First-principles data

According to r2SCAN+rVV10, SrCs2GeBr6 (No. 225) has a DOS-weighted average of E − E_VBM over occupied Br 4p states of -1.85 eV.